Calculated properties

Task: estimate the HSE06 result for Bi2MgO6 in P42/mnm (temperature: 300).
Answer: largest eigenvalue of the κ_l tensor at 300 K (HSE06 + BTE) 15.09 W/(m·K), orientation-averaged phonon thermal conductivity at 300 K excluding phonon-isotope scattering (BTE with the HSE06 hybrid functional) 14.02 W/(m·K), 4ph share of the total scattering rate of heat-carrying phonons at 300 K (HSE06 phonon BTE) 3.3 %, phonon MFP at 50% of cumulative κ_L at 300 K from the HSE06 Boltzmann transport equation 74.4 nm, κ_L along a at 300 K (HSE06, BTE) 13.43 W/(m·K) and bb component of the lattice thermal conductivity tensor at 300 K (BTE with HSE06 force constants) 13.43 W/(m·K)

Q: What does r²SCAN give for PbMg2GeN4 in Pmn21?
A: The shear modulus is 71 GPa and the Young's modulus is 180 GPa.

Q: What does HSE06 give for CdTi2O5 in Cmcm (remark: without LO-TO splitting)?
A: The highest-frequency Γ mode without LO–TO splitting is 1001 cm^-1.

Task: estimate the r2SCAN+rVV10 result for Ca4Te3S in R3m.
Answer: volumetric mass density 2.99 g/cm^3, energy above the convex hull of competing phases 368 meV per atom and energy of cohesion 4.13 eV atom⁻¹

Q: What does r2SCAN+rVV10 give for Rb2HgAsI6 in Fm-3m?
A: The net spin moment is 0.00 Bohr magnetons per atom.

Task: estimate the r²SCAN result for Zr5Sb3S in P63/mcm.
Answer: energy width of the hyperbolic regime 0.00 eV, chroma C* 10, L* 77, redness (a*) 3, colour coordinate b* 9 and lowest principal plasma energy 2.41 eV

Task: estimate the r2SCAN+rVV10 result for ZnBe2Se3 in Imm2.
Answer: net spin moment 0.00 Bohr magnetons per atom

Task: estimate the AMSET without the carriers' screening of phonons (r2SCAN's bands fitted to HSE06's, with spin-orbit coupling) result for CdZnTe2 in I-42d.
Answer: hole mobility at 900 K (AMSET) 18 cm²/(V s), peak thermoelectric power factor (PF) for holes calculated with AMSET at 900 K 15.6 μW/(cm K²), Seebeck coefficient calculated with AMSET at 900 K and a hole concentration of 10¹⁹ cm⁻³ 426 uV/K, peak p-type ZT at 900 K with an assumed lattice thermal conductivity 0.83, AMSET-calculated p-type mobility at 900 K along the axis with the second-highest mobility 17 cm²/(V s) and inverse hole lifetime due to polar phonons in the impurity-free crystal at 900 K 157.9 per ps